Computed values

crystal & symmetry & case & method & remark & result \\
\hline
CH₃NCCH₂(ads) on the mixed Sc–Si termination of ScSi(010) (unit cell edges c < a < b) & - & - & RPBE//rev-vdW-DF2 & the same calculation in rev-vdW-DF2 missed its lab check on binding energies & adsorption free energy in the harmonic approximation at 200 °C and 10 Pa -0.22 eV; adsorption free energy in the harmonic approximation at 300 °C and 10 Pa 0.06 eV; adsorption free energy in the harmonic approximation at 400 °C and 10 Pa 0.35 eV \\
wet-etch reaction in which aqueous HF₂⁻ breaks the Si-Si bond of silicon modeled as a Si(SiH₃)₃-SiH₃ cluster & - & 1 M etchant, 3 more waters treated explicitly, associative channel, distinct from the lowest-lying path found & r2SCAN-D4/SMD//B3LYP-D4 & this method missed its lab check & Gibbs free energy barrier at 25 °C (largest rise from the reactants or any preceding minimum) 136.0 kJ/mol \\
SiH4 adsorbed on bare diamond(100), with symmetric dimers (2×1) & - & coverage 0.99 per nm², intact & RPBE-D3//r2SCAN+rVV10 & the same calculation in r2SCAN+rVV10 missed its lab check; at best metastable, as a reacted form is lower in r2SCAN+rVV10 & E_ads (negative for stable adsorption) -0.17 eV \\
ordered Si₀.₅Ge₀.₅ & F4̄3m & struck Ge lattice atom, PKA bonded to 4 Si, 144-atom supercell, T = 0 K, recoil about 3° off [100] and 52° from the direction to a bonded neighbor, impact parameter 1.8 Å with the Si atom 4.2 Å ahead, single trajectory at a PKA energy of 17.2 eV & r2SCAN molecular dynamics & - & number of surviving Ge vacancies 0.00; number of surviving Si vacancies 1; final N_int + N_off-site + N_antisite 2; number of replacement atoms (excluding antisites) 1; final PKA distance d_final from its starting site 5.4 angstrom \\